Simulation summary

DFT-PBEsol run on Si diffusion along the coincidence interface of Mo(110) with β-Si3N4(0001), matched at 15:2 surface cells, rotated by 19.5°, Si3N4 strained by 3.6% and 1.5% (remark: the same calculation in r2SCAN missed its lab check; an idealized interface) finished: ΔE_seg (reference: most stable solute site in bulk Mo, negative = segregation favored) = -0.54 eV
DFT-r2SCAN run on Zn solute at the Σ5 (310)[001] STGB in bcc Mo, with 1.27 solute atoms per square nanometre (remark: this method missed its lab check) finished: segregation energy at the most stable site, relative to the most stable site in bulk Mo (negative = bound) = -0.36 eV
DFT-PBEsol run on O diffusion along the coincidence interface of Mo(110) with N-terminated TiN(111), domain-matched at 14:13 surface unit cells, 0.8° twist, TiN carrying strains of 0.2% and -2.7% (remark: the same calculation in r2SCAN missed its lab check; an idealized interface) finished: ΔE_seg (reference: most stable solute site in bulk Mo, negative = segregation favored) = -1.88 eV
DFT-r2SCAN run on Cl diffusion along the coincidence interface of Mo(110) with N-terminated wurtzite AlN(000-1), domain-matched at 6:5 surface unit cells, 19.5° twist, AlN carrying strains of 1.4% and -0.6% (remark: this method missed its lab check; an idealized interface) finished: ΔE_seg (reference: most stable solute site in bulk Mo, negative = segregation favored) = -2.86 eV